First-principles data

ScInPbCl6 [P312]
functional: rSCAN
remark: doubtful: it includes the strain energy of another functional's geometry
formation enthalpy: -1.75 eV atom⁻¹

Hg₃ZnPt₄Hf₄ [P-1]
functional: PBEsol
formation enthalpy: -0.70 eV atom⁻¹

K₂RbCl₃ [P-3m1]
functional: SevenNet-l3i5+D3(BJ) (machine-learned potential)
formation enthalpy: -2.12 eV atom⁻¹

In₄PtAgCa₂ [Amm2]
functional: optB88-vdW
remark: doubtful: it includes the strain energy of another functional's geometry
formation enthalpy: -0.52 eV atom⁻¹

SnCaN₂ [P4/nmm]
functional: LDA
remark: doubtful: it includes the strain energy of another functional's geometry
formation enthalpy: -0.55 eV atom⁻¹

Li3MoO3F3 [R3]
functional: PBEsol
formation enthalpy: -2.54 eV atom⁻¹

Sn₂Sb₂Te₅ [Cm]
functional: LAK
remark: doubtful: it includes the strain energy of another functional's geometry
formation enthalpy: -0.06 eV atom⁻¹

Cu₂GeO₃ [Cc]
functional: r²SCAN
formation enthalpy: -0.98 eV atom⁻¹

In₁₀PN [P2/m]
functional: AM05
remark: doubtful: it includes the strain energy of another functional's geometry
formation enthalpy: 0.08 eV atom⁻¹

Cu₂Lu [Fd-3m]
functional: rMS-RPBEl
formation enthalpy: -0.20 eV atom⁻¹

AlRu₂Mn [R-3m]
functional: r²SCAN
formation enthalpy: -0.50 eV atom⁻¹

KRhSe2 [R-3m]
functional: RPA@r2SCAN
formation enthalpy: -0.84 eV atom⁻¹

ZnCuRhAu [F-43m]
functional: PBEsol
formation enthalpy: -0.18 eV atom⁻¹

LiNa₂O₉ [Imm2]
functional: HSE06
formation enthalpy: -0.40 eV atom⁻¹

Al₃InB₂As₆ [P3m1]
functional: PET-OMat-S (machine-learned potential)
formation enthalpy: -0.05 eV atom⁻¹

IrTiSi [P-62m]
functional: r²SCAN
formation enthalpy: -1.04 eV atom⁻¹